First-principles data

clean (100) surface of tungsten, one impact of a neutral 15 eV He atom, incident along the normal, on a line that passes 1.86 Å from W at the top and 1.99 Å from W at the top, slab at 0 K, at the moment of the greatest force on the projectile
functional: r2SCAN
remark: not checked against measurements; one trajectory, not a mean
potential energy (relative to the slab at rest and the projectile far away): 14.08 eV

bare Pt(111), one impact of a neutral 6.8 eV Xe atom, incident at 45° from the normal, on a line that passes 1.71 Å from Pt at the top and 0.47 Å from Pt at the top, slab at 0 K, at the moment of the greatest force on the projectile
functional: PBEsol on r2SCAN geometries
remark: not checked against measurements; one trajectory, not a mean
potential energy (relative to the slab at rest and the projectile far away): 1.68 eV

pristine Si(100) in the p(2×2) asymmetric-dimer structure, one impact of a neutral 50 eV Ar atom, incident at 30° from the normal, on a line that passes 0.40 Å from Si 0.7 Å below the top and 1.33 Å from Si 1.4 Å below the top, slab at 0 K, at the moment of the greatest force on the projectile
functional: PBEsol on r2SCAN geometries
remark: not checked against measurements; one trajectory, not a mean
potential energy (relative to the slab at rest and the projectile far away): 20.07 eV

clean m-HfO<sub>2</sub>(-111), one impact of a neutral 15 eV Ar atom, incident along the normal, on a line that passes 0.80 Å from O 1.2 Å below the top and 1.59 Å from Hf 1.2 Å below the top, slab at 0 K, at the moment of the greatest force on the projectile
functional: PBEsol on r2SCAN geometries
remark: not checked against measurements; one trajectory, not a mean
potential energy (relative to the slab at rest and the projectile far away): 8.28 eV